At the transition-state theory on rev-vdW-DF2//r²SCAN+rVV10 level, the reaction [C6H14Si]H* + RuO4 → [C6H14Si]ORuO2(OH)* at a full inhibitor layer of butyl(dimethylamino)dimethylsilane (bound by SiMe2(nBu)(NMe2) + H* → SiC6H15* + C2H7N; 0.7 per nm²) on methylated a-SiO₂ representing SiOCH, with surface densities of 2.8 nm⁻² for Si-CH₃ and 1.4 nm⁻² for OH (surface cell area 1.45 nm², p = 10 Pa) (remark: not checked against measurements; one patch of a glass that a learned potential made; the slab may have a lower form; with estimated vibrations) shows a common logarithm of the net per-site reaction rate in s⁻¹ at 150 °C, competition from other reactions ignored of -5.6, a common logarithm of the net per-site reaction rate in s⁻¹ at 250 °C, competition from other reactions ignored of -4.7 and a common logarithm of the net per-site reaction rate in s⁻¹ at 350 °C, competition from other reactions ignored of -5.8.